At the r²SCAN with semicore states level, an O atom (bonded to 4 In at 2.12 to 2.53 Å) in amorphous In-Ga-Zn oxide (In:Ga:Zn = 2:1:2) (defect-free, quenched sample 7) (remark: such values missed their lab check; a learned potential made the glass) shows a nuclear quadrupole coupling constant C_Q of ¹⁷O of -3.64 MHz.
At the LAK on r²SCAN geometries level, an O atom (bonded to 2 In and 1 Ga; 3.03 Å from the defect) at interstitial H (charge -1; as H on metal; nearest metals In at 1.8 Å, In at 2.1 Å, In at 3.1 Å, Ga at 3.3 Å and Ga at 3.3 Å) in amorphous ternary oxide containing indium and gallium in a mole ratio of 1 to 1 (remark: such values missed their lab check; a learned potential made the glass; usually not the lowest form at this charge; includes a lasting rearrangement of the glass) shows a nuclear quadrupole coupling constant C_Q of ¹⁷O of 4.61 MHz.
According to HSE06 on r²SCAN geometries, an O atom (bonded to 2 In and 2 Zn; 3.77 Å from the defect) at interstitial H (charge +1; as a hydroxyl; nearest metals Ga at 2.4 Å, In at 2.5 Å, Zn at 2.6 Å, Zn at 2.7 Å and In at 3.2 Å) in amorphous phase of In-Ga-Zn-O with 2:1:3 cation stoichiometry (remark: such values missed their lab check; a learned potential made the glass; includes a lasting rearrangement of the glass) has a nuclear quadrupole coupling constant C_Q of ¹⁷O of -3.56 MHz.
According to HSE06 on r²SCAN geometries, an O atom (bonded to 1 In and 3 Zn; 2.42 Å from the defect) at an O vacancy (charge +2; the missing O was bonded to 1 In and 3 Zn; nearest metals Zn at 2.0 Å, Zn at 2.2 Å, Zn at 2.5 Å, In at 2.6 Å and In at 3.3 Å) in amorphous ternary oxide containing indium and zinc in a mole ratio of 1 to 5 (remark: such values missed their lab check; a learned potential made the glass) has a nuclear quadrupole coupling constant C_Q of ¹⁷O of -1.89 MHz.
According to LAK on r²SCAN geometries, an O atom (neighbours Ga at 1.83 Å (which has 3 O), Zn at 1.90 Å (4 O), Zn at 1.97 Å (4 O); 1.8 Å from the defect) at an O vacancy with one H 3.5 Å away (charge -1; as H on metal; the missing O was bonded to 2 Ga and 1 Zn; the metals nearest to the vacant site are Ga at 1.3 Å, Ga at 1.8 Å, Zn at 2.1 Å, Ga at 3.2 Å and Ga at 3.5 Å) in amorphous ternary oxide containing gallium and zinc in a mole ratio of 2 to 1 (remark: such values missed their lab check; a learned potential made the glass; metals trap two of the electrons) has a nuclear quadrupole coupling constant C_Q of ¹⁷O of 3.39 MHz and a quadrupolar asymmetry parameter ηQ of 0.28.
According to r²SCAN, an O atom (bonded to 2 In and 2 Zn; 3.06 Å from the defect) at an O vacancy (charge 0; the missing O was bonded to 1 In and 2 Zn; nearest metals Zn at 1.6 Å, Zn at 1.6 Å, In at 1.9 Å, Zn at 3.3 Å and Zn at 3.4 Å) in amorphous ternary oxide containing indium and zinc in a mole ratio of 1 to 2 (remark: such values missed their lab check; a learned potential made the glass) has a nuclear quadrupole coupling constant C_Q of ¹⁷O of -2.33 MHz and a quadrupolar asymmetry parameter ηQ of 0.77.
According to LAK on r²SCAN geometries, an O atom (bonded to 2 In and 1 Zn; 3.43 Å from the defect) at an O vacancy (charge 0; the missing O was bonded to 2 In and 2 Zn; nearest metals Zn at 1.6 Å, In at 1.9 Å, In at 2.4 Å, Zn at 2.6 Å and Ga at 3.3 Å) in amorphous phase of In-Ga-Zn-O with 1:1:2 cation stoichiometry (remark: such values missed their lab check; a learned potential made the glass) has a nuclear quadrupole coupling constant C_Q of ¹⁷O of 3.67 MHz.
According to HSE06 on r²SCAN geometries, an O atom (bonded to 2 Ga and 1 Zn; 3.73 Å from the defect) at an O vacancy (charge 0; the missing O was bonded to 3 Ga; nearest metals Ga at 1.5 Å, Ga at 1.6 Å, Ga at 2.1 Å, Ga at 3.6 Å and Ga at 3.7 Å) in amorphous ternary oxide containing gallium and zinc in a mole ratio of 5 to 1 (remark: such values missed their lab check; a learned potential made the glass) has a nuclear quadrupole coupling constant C_Q of ¹⁷O of 5.06 MHz.